Calculations on CrV3W2 (Cmmm) with r2SCAN meta-GGA yield a Fermi-level DOS including spin-orbit effects of 0.80 per eV per atom and an E_coh (SOC) of 5.44 eV atom⁻¹. Calculations on Hf2NiC (Cmcm) with r2SCAN meta-GGA yield a Fermi-level DOS including spin-orbit effects of 0.40 per eV per atom and an E_coh (SOC) of 6.81 eV atom⁻¹. Calculations on Pd3Pt3Ge2 (Pmmm) with r2SCAN meta-GGA yield a Fermi-level DOS including spin-orbit effects of 0.33 per eV per atom. With r2SCAN meta-GGA, we obtain for B2Ir2Zn (I4/mmm) a Fermi-level DOS including spin-orbit effects of 0.12 per eV per atom and an E_coh (SOC) of 5.66 eV atom⁻¹.